First-principles data

## RbIr(PO4)2 (space group R-3)
DFT-r2SCAN results
cohesive energy with spin-orbit coupling: 4.96 eV/atom

## ZnRhF5 (space group C2/c)
DFT-r2SCAN results
mean Bader charge (Zn): 1.57 e
mean Bader charge (Rh): 1.72 e
mean Bader charge (F): -0.66 e